Computed values

compound	space group	case	functional	remark	mean outward displacement of first-shell atoms from the defect site [Å]	maximum change in position of a host atom [Å]
ScIn4N5	Cm	neutral N vacancy (site 2 of 5), 30-atom cell	r2SCAN	-	-0.059	0.137
orthorhombic SnSrS2	Pmn2_1	neutral V_S defect (next to 5 Sn and 1 Sr), periodic cell with 32 atoms	HSE06	-	-0.114	0.332
UPd2Al3	P6/mmm	neutral U vacancy, 36-atom cell	PBEsol	not the ground state	-0.006	0.083
trigonal Al3AuNiPdHf3	P3	neutral V_Hf defect, periodic cell with 27 atoms	r2SCAN	-	-0.052	0.207
monoclinic TiSi4C5	Cm	neutral V_C defect (site 4 of 5), periodic cell with 30 atoms	r2SCAN	-	-0.049	0.292
La2Rh4GaSn3	P-4m2	neutral Sn vacancy (5-fold site), 30-atom cell	r2SCAN	-	-0.585	1.646
orthorhombic AlAuCa	Pnma	neutral V_Ca defect, periodic cell with 24 atoms	r2SCAN	-	-0.033	0.192
tetragonal Zn2AgMgSe4	I-42m	neutral Ag_Mg defect, periodic cell with 32 atoms	r2SCAN	-	0.020	0.071